Simulation summary

With optB88-vdW, we obtain for FeCoAs (P31m) a density of states within about 0.4 eV of the Fermi energy of 0.943 states/eV per atom, a spin polarization near EF of -57.33 % and a maximum site-projected spin moment of 2.067 μB.